Computed values

At the r2SCAN+U level, IrV(BO3)2 (space group R-3) shows a formation enthalpy of -2.16 eV/atom.

According to Boltzmann equation in r2SCAN, the calcium hafnium oxide Ca6HfO8 (space group Fm-3m) has a proportion of κL due to wave-like phonon tunnelling at 300 K (Boltzmann equation, r2SCAN) of 4.75 %, a highest-to-lowest directional ratio of lattice thermal conductivity κl at 300 K obtained by solving the BTE with r2SCAN force constants of 1.00, a r2SCAN BTE phonon thermal conductivity κph in the direction of poorest heat conduction at 300 K of 7.53 W/m·K, an average phonon linewidth-to-frequency ratio at 300 K from the Boltzmann transport equation with r2SCAN of 1.77 % and a κl,avg (300 K, phonon BTE, r2SCAN) of 7.53 W/m·K.

At the r2SCAN+rVV10 level, BNTe3 (space group P321) shows a density of 5.47 g/cm^3, an E_hull (compound itself excluded from the hull) of 65 meV/atom and a cohesive energy of the solid of 4.22 eV/atom.

According to anisotropic Eliashberg theory in r2SCAN, HoAu (space group Cmcm) has a superconducting transition temperature from anisotropic Eliashberg theory with the r2SCAN functional of 0.2 K.

At the G₀W₀@r2SCAN level, CaMg(O2)2 (space group P21/c) (gap: G0W0) shows a theoretical Eg^dir (G0W0, no excitonic effects) of 7.25 eV.

According to r²SCAN, tin(IV) pyrophosphate (SnP2O7) (space group P2_1/c) has an electron effective mass m* of 0.72 m₀.

Experimentally, PbTe (Fm-3m) has a formation enthalpy of -70.7 kJ/mol, or -0.366 eV/atom (298 K). At the HSE06+D3 level, rock-salt PbTe (space group Fm-3m) shows a formation enthalpy of -0.44 eV/atom.

At the r²SCAN level, Ge4CO6 (space group F-43m) shows a theoretical minimum direct band gap of 4.29 eV.

According to r2SCAN+rVV10, the rubidium thallium phosphide Rb2TlP7 (space group Cc) has a density of 3.47 g/cm^3, an E_hull (compound itself excluded from the hull) of 18 meV/atom and a cohesive energy of the solid of 3.22 eV/atom.

According to r²SCAN, the barium cadmium antimonide BaCd2Sb2 (space group Pnma) has an atomic volume of 32.1 A^3/atom.

At the phonons alone in PBEsol, with the spins held in order, at 300 K level, intermetallic YMnCo4 (space group F-43m) shows a resistivity due to electron-phonon scattering at 300 K of 20.90 micro-ohm cm and an electronic mean free path ℓ (300 K, phonon scattering only) of 17.5 nm.

At the r2SCAN+rVV10 level, the lithium cadmium aluminum antimonide LiCdAl3Sb4 (space group P-42m) shows a formation enthalpy of -0.25 eV/atom.